We ran SevenNet-0 (machine-learned potential) on the (110) surface plane of η-AuSn4 (space group No. 68) (film 5.7 angstroms in thickness) and found that its surface energy is 0.19 J/m².
When the (11-20) surface plane of lithium scandium sulfide LiScS2 (space group No. 166) (film 7.4 angstroms in thickness) is calculated with optB88-vdW (remark: doubtful: it includes the strain energy of another functional's geometry), the surface energy is 1.04 J/m².
We ran DFT-PBEsol on the (11-20) surface of CdZnSSe (space group R3m) (4.1 Å film) and found that its surface energy is 0.34 J/m².
We ran DFT-r2SCAN on the (100) surface plane of FNSrZn (space group No. 129) (film 7.3 angstroms in thickness) (remark: doubtful: it includes the strain energy of another functional's geometry) and found that its surface energy is 0.73 J/m².
We ran PBE+D3(BJ) on the (11-20) surface plane of AlAs2Ga2P (space group No. 156) (film 8.0 angstroms in thickness) (remark: doubtful: it includes the strain energy of another functional's geometry) and found that its surface energy is 0.91 J/m².
We ran PET-OMAD-S (machine-learned potential) on the (110) surface plane of Ag2Cu2Al intermetallic (space group No. 107) (film 8.4 angstroms in thickness) and found that its surface energy is 1.20 J/m².
When the (10-10) surface plane of SSe2Zn3 (space group No. 186) (film 6.9 angstroms in thickness) is calculated with RPBE, the surface energy is 0.25 J/m².
When the (100) surface plane of β-Sn (film 8.7 angstroms in thickness) is calculated with DFT (LDA), the surface energy is 0.60 J/m². In the lab, Sn (I41/amd) shows a mean surface energy of 0.685 J/m² (at the melting point).